Calculated properties

Formula & Space group & Theory & E_f [eV/atom] \\
\hline
rhombohedral Mo₂NiAl₃ intermetallic & R3̄m, rhombohedral & MS-B86bl & -0.34 \\
tetragonal K₅PS & P4/mmm, tetragonal & PBEsol+D3(BJ) & -0.67 \\
MgSc2HfO6 & R3 & SevenNet-0 (machine-learned potential) & -3.39 \\
cubic TaRh₂In intermetallic & Fm3̄m, cubic & hybrid DFT (HSE06) & -0.59 \\
Sc2AlHg & Fm-3m & DFT (PBEsol) & -0.47 \\
LaZnCd & P63/mmc & DFT (r2SCAN) & -0.37 \\
In4PAs2Sb & P-4m2 & DFT (PBEsol) & -0.15 \\
rhombohedral calcium mercury oxide CaHgO₂ & R3̄m, rhombohedral & DFT (PBEsol) & -1.81 \\